- Wulff shape of α (corundum, R-3c) Al2O3, with water at a chemical potential of -1.0 eV from a free molecule's energy at 0 K, built from the faces (0001), (01-12), (10-10), (11-20): r²SCAN+rVV10 (remark: not checked against measurements) area share of the (11-20) faces 4.0 %, area share of the (0001) faces 6 %, area share of the (01-12) faces 73 %, area share of the (10-10) faces 17 %